Computed values

We ran r2SCAN+SOC on TiSi (titanium monosilicide) (Cmcm, orthorhombic) and found that its calculated band gap is 0.00 eV. Measurements on TiSi (Pnma) find a band gap of 0 eV (metallic, no gap).
We ran GW (G0W0 from PBEsol) on Cs2Bi2O5 (P1) (-1.5% uniaxial strain along [100]) and found that its calculated band gap is 2.74 eV.
When CaInVF6 (P312, trigonal) (-0.75% uniaxial deformation along [0001]) is calculated with HSE06, the calculated band gap is 3.44 eV.
When Ti5Pd (Cmmm, orthorhombic) is calculated with r2SCAN+rVV10, the calculated band gap is 0.00 eV.
When Cd2Zn (C2/m, monoclinic) is calculated with PBEsol, the calculated band gap is 0.00 eV.
We ran optB88-vdW on FrRbAg2Te2 (C2/m, monoclinic) and found that its calculated band gap is 0.31 eV.
We ran r2SCAN on Mg3SSe2 (Immm) and found that its calculated band gap is 2.66 eV.
When Cd5MgSSe5 (R3, rhombohedral) is calculated with r2SCAN, the calculated band gap is 1.52 eV.
We ran r2SCAN on ordered ScAl0.25Ga0.75 (Cm, monoclinic) (at p = 20 GPa) and found that its calculated band gap is 0.00 eV.
We ran HSE06 on ZnAl2SnN4 (Pm, monoclinic) and found that its calculated band gap is 2.17 eV.
When Y2ZnIn (P4/mmm, tetragonal) (-1.2% uniaxial deformation along [001]) is calculated with HISS, the calculated band gap is 0.00 eV.
When MgHfZn2 (Fm-3m, cubic) is calculated with HSE06, the calculated band gap is 0.00 eV.
We ran HSE06 on NbSi3CGe3 (Pmm2) and found that its calculated band gap is 0.00 eV.
We ran vdW-DF-cx on ordered Hf0.5Zr0.5TaSe4 (C2/m, monoclinic) and found that its calculated band gap is 0.00 eV.
We ran GW (G0W0 from PBEsol) on RbInO2 (R-3m, rhombohedral) and found that its calculated band gap is 3.44 eV.
We ran DD-r2SCANH on ordered In0.5Ga0.5S0.25Se0.75 (Pm, monoclinic) and found that its calculated band gap is 1.85 eV.
We ran MVS on RhAgCu2 (Fm-3m, cubic) and found that its calculated band gap is 0.00 eV.
When La2Rh (R-3m, rhombohedral) is calculated with LDA (VWN), the calculated band gap is 0.00 eV.
We ran LAK on ordered KMgP0.5As0.5 (P4mm, tetragonal) and found that its calculated band gap is 2.30 eV.
When Au4Si (I-42m) (-4.5% uniaxial strain along [110], other dimensions held) is calculated with PBEsol, the calculated band gap is 0.00 eV.
When Ir6SiGe (I-42m) (+1.5% uniaxial strain along [001]) is calculated with HSE06, the calculated band gap is 0.00 eV.
When wulfenite (lead(II) molybdate) is calculated with HLE17, the calculated band gap is 2.88 eV.
When CaVZnF6 (P312, trigonal) is calculated with CAM-B3LYP, the calculated band gap is 6.25 eV.
When ordered Cs0.4Li0.6I (C2/m, monoclinic) (at p = 8 GPa) is calculated with HSE06, the calculated band gap is 4.45 eV.